- cubic Y2O3 in Ia-3, Cl on O's site, in its lowest form at each charge: HSE06 (remark: the supercell may bias an open shell's anisotropy; not checked against measurements) change in charged-state formation energy at E_F = VBM, q = -1, hydrostatic ΔV/V = -1.5% 236 meV, change in charged-state formation energy at E_F = VBM, q = -1, hydrostatic ΔV/V = +1.5% -232 meV, formation energy shift for q = -1 at E_F = E_V under -2% in-plane biaxial strain on (001), energetically preferred orientation 221 meV, formation energy shift for q = -1 at E_F = E_V under +2% in-plane biaxial strain on (001), energetically preferred orientation -402 meV, formation energy at -1% strain under [110] uniaxial stress relative to the unstrained crystal, charge state -1, energetically most favourable orientation, Fermi level at the valence band maximum 15 meV, formation energy at +1% strain under [110] uniaxial stress relative to the unstrained crystal, charge state -1, energetically most favourable orientation, Fermi level at the valence band maximum -132 meV
- alpha-Al2O3 in R-3c, F on O's site next to interstitial H, in its lowest form at each charge: HSE06 (remark: the pair may not be bound; not checked against measurements) change in charged-state formation energy at E_F = VBM, q = +2, hydrostatic ΔV/V = -1.5% 168 meV, change in charged-state formation energy at E_F = VBM, q = +2, hydrostatic ΔV/V = +1.5% -171 meV, formation energy at -2% (001) biaxial strain relative to the unstrained crystal, charge state +2, Fermi level at the valence band maximum 305 meV, formation energy at +2% (001) biaxial strain relative to the unstrained crystal, charge state +2, Fermi level at the valence band maximum 106 meV, formation energy at -1% strain under [100] uniaxial stress relative to the unstrained crystal, charge state +2, energetically most favourable orientation, Fermi level at the valence band maximum 49 meV, formation energy at +1% strain under [100] uniaxial stress relative to the unstrained crystal, charge state +2, energetically most favourable orientation, Fermi level at the valence band maximum 10 meV
- diamond (C), nearest-neighbor Si_C–N_C pair, global-minimum configuration found for each charge state: HSE06 change in defect formation energy at -1.5% volumetric strain under hydrostatic deformation, charge state 0 450 meV, change in defect formation energy at +1.5% volumetric strain under hydrostatic deformation, charge state 0 -441 meV, strain-induced change in formation energy of the defect in charge state 0, most favourable orientation, (001) biaxial strain of -2% 855 meV, strain-induced change in formation energy of the defect in charge state 0, most favourable orientation, (001) biaxial strain of +2% -1130 meV, change in defect formation energy at -1% strain under uniaxial stress along [110] for charge state 0, most favorable orientation 189 meV, change in defect formation energy at +1% strain under uniaxial stress along [110] for charge state 0, most favorable orientation -371 meV
- monoclinic Ga2O3, Cr_Ga center, global-minimum configuration found for each charge state: HSE06 (remark: the supercell may bias an open shell's anisotropy; not checked against measurements) change in defect formation energy at -1.5% volumetric strain under hydrostatic deformation, charge state 0 2 meV, change in defect formation energy at +1.5% volumetric strain under hydrostatic deformation, charge state 0 -2 meV, change in defect formation energy at -2% biaxial strain in the (001) plane for charge state 0 0 meV, change in defect formation energy at +2% biaxial strain in the (001) plane for charge state 0 -7 meV, formation energy relative to the unstrained crystal at -1% strain under [100] uniaxial stress, defect charge 0 2 meV, formation energy relative to the unstrained crystal at +1% strain under [100] uniaxial stress, defect charge 0 -1 meV
- HfO2 in Pca21, Mg on Hf's site next to Si on Hf's site, in its lowest form at each charge: HSE06 (remark: not checked against measurements) change in charged-state formation energy at E_F = VBM, q = -2, hydrostatic ΔV/V = -1.5% -46 meV, change in charged-state formation energy at E_F = VBM, q = -2, hydrostatic ΔV/V = +1.5% 22 meV, formation energy at -2% (001) biaxial strain relative to the unstrained crystal, charge state -2, Fermi level at the valence band maximum -411 meV, ΔE^f (q = -2, E_F = E_v, σ ∥ [100], ε = -1%) -48 meV, ΔE^f (q = -2, E_F = E_v, σ ∥ [100], ε = +1%) 24 meV
- baddeleyite (ZrO2), V_O center, global-minimum configuration found for each charge state: HSE06 (remark: not checked against measurements) change in charged-state formation energy at E_F = VBM, q = +2, hydrostatic ΔV/V = -1.5% 1 meV, change in charged-state formation energy at E_F = VBM, q = +2, hydrostatic ΔV/V = +1.5% -30 meV, formation energy at -2% (001) biaxial strain relative to the unstrained crystal, charge state +2, Fermi level at the valence band maximum -224 meV, formation energy at +2% (001) biaxial strain relative to the unstrained crystal, charge state +2, Fermi level at the valence band maximum 25 meV, ΔE^f (q = +2, E_F = E_v, σ ∥ [100], ε = -1%) -43 meV, ΔE^f (q = +2, E_F = E_v, σ ∥ [100], ε = +1%) 36 meV
- Rh in Fm-3m, Re on Rh's site: PBEsol (remark: this method missed its lab check) formation energy relative to the unstrained crystal at -1.5% hydrostatic volume strain 26 meV, formation energy relative to the unstrained crystal at +1.5% hydrostatic volume strain -22 meV, ΔE_f at -2% biaxial strain in the (111) plane 60 meV, ΔE_f at +2% biaxial strain in the (111) plane -38 meV, formation energy relative to the unstrained crystal at -1% strain under [100] uniaxial stress 7 meV, formation energy relative to the unstrained crystal at +1% strain under [100] uniaxial stress -6 meV
- diamond cubic Si in Fd-3m, Mn on Si's site, in its lowest form at each charge: HSE06 change in charged-state formation energy at E_F = VBM, q = +1, hydrostatic ΔV/V = -1.5% 56 meV, change in charged-state formation energy at E_F = VBM, q = +1, hydrostatic ΔV/V = +1.5% -59 meV, formation energy shift for q = +1 at E_F = E_V under +2% in-plane biaxial strain on (001), energetically preferred orientation 31 meV, formation energy at -1% strain under [110] uniaxial stress relative to the unstrained crystal, charge state +1, energetically most favourable orientation, Fermi level at the valence band maximum 90 meV, formation energy at +1% strain under [110] uniaxial stress relative to the unstrained crystal, charge state +1, energetically most favourable orientation, Fermi level at the valence band maximum 11 meV
- 4H-SiC in P63mc, hexagonal, nearest-neighbor H_i–C_i pair, global-minimum configuration found for each charge state: HSE06 (remark: not checked against measurements) change in defect formation energy at -1.5% volumetric strain under hydrostatic deformation, charge state 0 315 meV, change in defect formation energy at +1.5% volumetric strain under hydrostatic deformation, charge state 0 -306 meV, change in defect formation energy at -2% biaxial strain in the (001) plane for charge state 0 828 meV, change in defect formation energy at +2% biaxial strain in the (001) plane for charge state 0 -773 meV, change in defect formation energy at -1% strain under uniaxial stress along [100] for charge state 0, most favorable orientation 47 meV, change in defect formation energy at +1% strain under uniaxial stress along [100] for charge state 0, most favorable orientation -213 meV
- Au, Sn_Au center: PBEsol (remark: this method missed its lab check) formation energy relative to the unstrained crystal at -1.5% hydrostatic volume strain 87 meV, formation energy relative to the unstrained crystal at +1.5% hydrostatic volume strain -85 meV, ΔE_f at -2% biaxial strain in the (111) plane 22 meV, ΔE_f at +2% biaxial strain in the (111) plane -112 meV, formation energy relative to the unstrained crystal at -1% strain under [100] uniaxial stress -1 meV, formation energy relative to the unstrained crystal at +1% strain under [100] uniaxial stress -9 meV
- AlN, nearest-neighbor V_Al–O_N pair, global-minimum configuration found for each charge state: HSE06 (remark: not checked against measurements) change in charged-state formation energy at E_F = VBM, q = -1, hydrostatic ΔV/V = -1.5% 48 meV, change in charged-state formation energy at E_F = VBM, q = -1, hydrostatic ΔV/V = +1.5% -63 meV, formation energy at -2% (001) biaxial strain relative to the unstrained crystal, charge state -1, Fermi level at the valence band maximum 252 meV, formation energy at +2% (001) biaxial strain relative to the unstrained crystal, charge state -1, Fermi level at the valence band maximum -407 meV, formation energy at -1% strain under [100] uniaxial stress relative to the unstrained crystal, charge state -1, energetically most favourable orientation, Fermi level at the valence band maximum 27 meV, formation energy at +1% strain under [100] uniaxial stress relative to the unstrained crystal, charge state -1, energetically most favourable orientation, Fermi level at the valence band maximum -86 meV
- wurtzite GaN in P63mc, Mg on Ga's site, in its lowest form at each charge: HSE06 (remark: unreliable, as a carrier is only weakly bound; not checked against measurements) change in defect formation energy at -1.5% volumetric strain under hydrostatic deformation, charge state 0 53 meV, change in defect formation energy at +1.5% volumetric strain under hydrostatic deformation, charge state 0 -55 meV, change in defect formation energy at -2% biaxial strain in the (001) plane for charge state 0 52 meV, change in defect formation energy at +2% biaxial strain in the (001) plane for charge state 0 -211 meV, change in defect formation energy at -1% strain under uniaxial stress along [100] for charge state 0, most favorable orientation -27 meV, change in defect formation energy at +1% strain under uniaxial stress along [100] for charge state 0, most favorable orientation -49 meV
- Mo, Cd_Mo center: PBEsol (remark: this method missed its lab check) formation energy relative to the unstrained crystal at -1.5% hydrostatic volume strain 73 meV, formation energy relative to the unstrained crystal at +1.5% hydrostatic volume strain -76 meV, ΔE_f at -2% biaxial strain in the (110) plane 108 meV, ΔE_f at +2% biaxial strain in the (110) plane -112 meV, formation energy relative to the unstrained crystal at -1% strain under [100] uniaxial stress 18 meV, formation energy relative to the unstrained crystal at +1% strain under [100] uniaxial stress -30 meV
- Ru, Nb_Ru center: PBEsol (remark: this method missed its lab check) formation energy relative to the unstrained crystal at -1.5% hydrostatic volume strain 125 meV, formation energy relative to the unstrained crystal at +1.5% hydrostatic volume strain -122 meV, ΔE_f at -2% biaxial strain in the (001) plane 213 meV, ΔE_f at +2% biaxial strain in the (001) plane -201 meV, formation energy relative to the unstrained crystal at -1% strain under [100] uniaxial stress 37 meV, formation energy relative to the unstrained crystal at +1% strain under [100] uniaxial stress -38 meV
- Ir, Mg_Ir center: PBEsol (remark: this method missed its lab check) formation energy relative to the unstrained crystal at -1.5% hydrostatic volume strain 20 meV, formation energy relative to the unstrained crystal at +1.5% hydrostatic volume strain -30 meV, ΔE_f at -2% biaxial strain in the (111) plane 8 meV, ΔE_f at +2% biaxial strain in the (111) plane -88 meV, formation energy relative to the unstrained crystal at -1% strain under [100] uniaxial stress 4 meV, formation energy relative to the unstrained crystal at +1% strain under [100] uniaxial stress -11 meV
- B20 CoSi in P213, cubic, Ge_Co center: PBEsol (remark: not checked against measurements) formation energy relative to the unstrained crystal at -1.5% hydrostatic volume strain 193 meV, formation energy relative to the unstrained crystal at +1.5% hydrostatic volume strain -188 meV, ΔE_f at -2% biaxial strain in the (001) plane 298 meV, ΔE_f at +2% biaxial strain in the (001) plane -313 meV, formation energy relative to the unstrained crystal at -1% strain under [100] uniaxial stress 54 meV, formation energy relative to the unstrained crystal at +1% strain under [100] uniaxial stress -57 meV
- ordered Hf0.5Zr0.5O2 in Pc, monoclinic, nearest-neighbor O_i–W_Hf pair, alloy with ordered site occupancies, energetically preferred defect structure taken separately for each charge: HSE06 (remark: not checked against measurements) change in defect formation energy at -1.5% volumetric strain under hydrostatic deformation, charge state 0 101 meV, change in defect formation energy at +1.5% volumetric strain under hydrostatic deformation, charge state 0 -105 meV, change in defect formation energy at -2% biaxial strain in the (001) plane for charge state 0 104 meV, change in defect formation energy at +2% biaxial strain in the (001) plane for charge state 0 -226 meV, formation energy relative to the unstrained crystal at -1% strain under [100] uniaxial stress, defect charge 0 65 meV, formation energy relative to the unstrained crystal at +1% strain under [100] uniaxial stress, defect charge 0 -79 meV
- A-La2O3, Sr_La center, global-minimum configuration found for each charge state: HSE06 (remark: not checked against measurements) change in charged-state formation energy at E_F = VBM, q = -1, hydrostatic ΔV/V = -1.5% 22 meV, change in charged-state formation energy at E_F = VBM, q = -1, hydrostatic ΔV/V = +1.5% -27 meV, formation energy at -2% (001) biaxial strain relative to the unstrained crystal, charge state -1, Fermi level at the valence band maximum 23 meV, formation energy at +2% (001) biaxial strain relative to the unstrained crystal, charge state -1, Fermi level at the valence band maximum -168 meV, ΔE^f (q = -1, E_F = E_v, σ ∥ [100], ε = -1%) -28 meV, ΔE^f (q = -1, E_F = E_v, σ ∥ [100], ε = +1%) -23 meV
- bixbyite In2O3 in Ia-3, cubic, Rh_In center, global-minimum configuration found for each charge state: HSE06 (remark: not checked against measurements) change in defect formation energy at -1.5% volumetric strain under hydrostatic deformation, charge state 0 -110 meV, change in defect formation energy at +1.5% volumetric strain under hydrostatic deformation, charge state 0 106 meV, strain-induced change in formation energy of the defect in charge state 0, most favourable orientation, (001) biaxial strain of -2% -150 meV, strain-induced change in formation energy of the defect in charge state 0, most favourable orientation, (001) biaxial strain of +2% 147 meV, change in defect formation energy at -1% strain under uniaxial stress along [110] for charge state 0, most favorable orientation -28 meV, change in defect formation energy at +1% strain under uniaxial stress along [110] for charge state 0, most favorable orientation 24 meV
- MgO, Ga_Mg center, global-minimum configuration found for each charge state: HSE06 (remark: not checked against measurements) change in charged-state formation energy at E_F = VBM, q = -1, hydrostatic ΔV/V = -1.5% 232 meV, change in charged-state formation energy at E_F = VBM, q = -1, hydrostatic ΔV/V = +1.5% -226 meV, formation energy at -2% (001) biaxial strain relative to the unstrained crystal, charge state -1, Fermi level at the valence band maximum 381 meV, formation energy at +2% (001) biaxial strain relative to the unstrained crystal, charge state -1, Fermi level at the valence band maximum -429 meV, ΔE^f (q = -1, E_F = E_v, σ ∥ [110], ε = -1%) 65 meV, ΔE^f (q = -1, E_F = E_v, σ ∥ [110], ε = +1%) -146 meV
- rutile GeO2 in P42/mnm, vacancy of Ge next to interstitial H, in its lowest form at each charge: HSE06 (remark: not checked against measurements) change in charged-state formation energy at E_F = VBM, q = -3, hydrostatic ΔV/V = -1.5% 175 meV, change in charged-state formation energy at E_F = VBM, q = -3, hydrostatic ΔV/V = +1.5% -189 meV, formation energy at -2% (001) biaxial strain relative to the unstrained crystal, charge state -3, Fermi level at the valence band maximum 459 meV, formation energy at +2% (001) biaxial strain relative to the unstrained crystal, charge state -3, Fermi level at the valence band maximum -495 meV, formation energy at -1% strain under [100] uniaxial stress relative to the unstrained crystal, charge state -3, energetically most favourable orientation, Fermi level at the valence band maximum 83 meV, formation energy at +1% strain under [100] uniaxial stress relative to the unstrained crystal, charge state -3, energetically most favourable orientation, Fermi level at the valence band maximum -52 meV
- fluorite-type CoSi2 in Fm-3m, Cu on Co's site: PBEsol (remark: not checked against measurements) formation energy relative to the unstrained crystal at -1.5% hydrostatic volume strain 59 meV, formation energy relative to the unstrained crystal at +1.5% hydrostatic volume strain -59 meV, ΔE_f at -2% biaxial strain in the (001) plane 73 meV, ΔE_f at +2% biaxial strain in the (001) plane -60 meV, formation energy relative to the unstrained crystal at -1% strain under [100] uniaxial stress 10 meV, formation energy relative to the unstrained crystal at +1% strain under [100] uniaxial stress -8 meV
- CsCl-type NiAl, W_Al center: PBEsol (remark: not checked against measurements) formation energy relative to the unstrained crystal at -1.5% hydrostatic volume strain 78 meV, formation energy relative to the unstrained crystal at +1.5% hydrostatic volume strain -72 meV, ΔE_f at -2% biaxial strain in the (001) plane 67 meV, ΔE_f at +2% biaxial strain in the (001) plane -71 meV, formation energy relative to the unstrained crystal at -1% strain under [100] uniaxial stress 10 meV, formation energy relative to the unstrained crystal at +1% strain under [100] uniaxial stress -11 meV
- InP, N_P center, global-minimum configuration found for each charge state: HSE06 change in defect formation energy at -1.5% volumetric strain under hydrostatic deformation, charge state 0 -170 meV, change in defect formation energy at +1.5% volumetric strain under hydrostatic deformation, charge state 0 163 meV, change in defect formation energy at -2% biaxial strain in the (001) plane for charge state 0 -214 meV, change in defect formation energy at +2% biaxial strain in the (001) plane for charge state 0 198 meV, formation energy relative to the unstrained crystal at -1% strain under [110] uniaxial stress, defect charge 0 -52 meV, formation energy relative to the unstrained crystal at +1% strain under [110] uniaxial stress, defect charge 0 50 meV